Task: estimate the PBEsol result for Re substituting for Sb (next to 6 Se) in Sb2Se2Te (space group R3m) (12.5% Re).
Answer: net spin moment of the cell 0.000 μB and largest spin moment on one atom 0.000 μB

Task: estimate the r²SCAN+D3(BJ) result for a Ta-on-Zr substitution (Ta_Zr) in orthorhombic ZrSnSe4 (space group Pmn2_1) (site fraction 1/4).
Answer: calculated gap between filled and empty levels 0.000 eV

Q: What does PBEsol give for the (100) face of tetragonal Co2Ni3Cu2 (space group I4mm) (6.1 Å thick layer)?
A: The mean distance to the nearest neighbour is 2.375 Å, the distance between the film's outermost nuclei is 4.873 Å and the shortest distance between two atoms is 2.304 Å.

Task: estimate the r2SCAN result for the (100) face of tetragonal K2HgGeSe4 (space group I-42m) (7.9 Å thick layer).
Answer: ionization potential 5.76 eV

Q: What does OFR2 give for the neutral N vacancy (V_N) (next to 3 Mo and 1 W) in trigonal Ta2W3MoN6 (space group P3m1) (supercell of 48 atoms)?
A: The density of states within about 0.4 eV of the Fermi level is 0.566 states/eV per atom.

Q: What does PBEsol give for a neutral Pd-on-Ta antisite (Pd_Ta) in rhombohedral Ta2PdC (space group R-3m) (28-atom simulation cell, with respect to the elemental phases)?
A: The formation energy is 1.85 eV.

Q: What does HSE06 give for the (11-20) face of rhombohedral LiMgH3 (space group R-3) (7.4 Å thick layer)?
A: The ionization potential is 6.01 eV.

Task: estimate the r2SCAN result for a neutral Ga vacancy (site 2 of 3) in InGa5Al2N8 (space group C222) (32-atom cell) (remark: doubtful).
Answer: calculated widest gap near the Fermi level 1.108 eV

Q: What does PBEsol+DMFT give for tetragonal NiPtSi4 (space group P4/mmm)?
A: The largest lasting moment of a d shell in the paramagnet is 0.040 μB, the largest instantaneous moment of a d shell is 0.980 μB and the mass enhancement of the quasiparticles is 1.030.

Task: estimate the PBEsol result for In substituting for Al in LaZnAl (space group P4/nmm) (1 in 8).
Answer: substitution energy 0.12 eV

Q: What does r2SCAN give for the (111) face of cubic Cs2BiF6 (space group Fm-3m) (16.1 Å thick layer)?
A: The surface energy is 0.07 J/m².

Q: What does r2SCAN give for orthorhombic La3YSb3Bi (space group Immm)?
A: The volume is 34.4 Å³ per atom.

Q: What does MS-PBEl give for rhombohedral YLuO3 (space group R3c)?
A: The mean electron effective mass is 0.45 electron masses.

Task: estimate the PBEsol result for the (110) face of monoclinic Ag2PbBr4 (space group C2/m) (12.7 Å thick layer).
Answer: mean distance to the nearest neighbour 2.666 Å, distance between the film's outermost nuclei 11.38 Å and shortest distance between two atoms 2.589 Å

Task: estimate the PBEsol result for the (010) face of monoclinic Y6AsSe5 (space group C2/m) (18.1 Å thick layer).
Answer: work function 2.81 eV

Q: What does PBEsol give for the neutral Sn vacancy (V_Sn) in hexagonal Ba5Ga2Al3Sn (space group P-6m2) (44-atom simulation cell, with respect to the elemental phases)?
A: The formation energy is 2.02 eV.

Task: estimate the r²SCAN+rVV10 result for a Fe-on-Cr substitution (Fe_Cr) (site 3 of 7) in orthorhombic Mo3Cr13 (space group Amm2) (site fraction 1/26) (remark: doubtful).
Answer: density of states within about 0.4 eV of the Fermi level 0.327 states/eV per atom, spin polarisation near the Fermi level 10.74 %, net spin moment of the cell 2.031 μB and largest spin moment on one atom 3.057 μB

Q: What does r2SCAN give for the (001) surface of Ni8Al (space group I4/mmm) (3.5 Å film)?
A: The density of states within about 0.2 eV of the Fermi level is 1.255 states/eV per atom, the spin polarisation near the Fermi level is -72.83 % and the largest spin moment on one atom is 0.671 μB.

Task: estimate the r2SCAN result for cubic Au3TaSe4 (space group P-43m).
Answer: Poisson's ratio (Hill average) 0.286, longitudinal speed of sound in a polycrystal 2.610 km/s, transverse speed of sound in a polycrystal 1.429 km/s and elastic Debye temperature 156.0 K

Q: What does r2SCAN give for the (100) surface of BaMg2AgZn (space group I4mm) (6.8 Å film)?
A: The surface energy is 0.69 J/m².

Q: What does BEEF-vdW give for a neutral Fe-on-Co antisite (Fe_Co) (site 1 of 3) in tetragonal Fe13Co3 (space group P4/mmm) (supercell of 32 atoms)?
A: The density of states within about 0.4 eV of the Fermi level is 0.763 states/eV per atom, the spin polarisation near the Fermi level is 13.53 %, the net spin moment of the cell is 73.67 μB and the largest spin moment on one atom is 2.492 μB.

Task: estimate the PBEsol result for trigonal In5AlP2As4 (space group P3m1).
Answer: bulk modulus 61 GPa

Task: estimate the r2SCAN result for rhombohedral SrCoGe2 (space group R-3m).
Answer: density of states within about 0.2 eV of the Fermi level 0.561 states/eV per atom, mean Fermi velocity 4.176 10⁵ m/s, spin polarisation near the Fermi level -46.70 % and largest spin moment on one atom 1.026 μB

Q: What does LDA give for the (100) face of tetragonal Cu5Zn2Al (space group I4/mmm) (7.4 Å thick layer)?
A: The calculated band gap is 0.00 eV.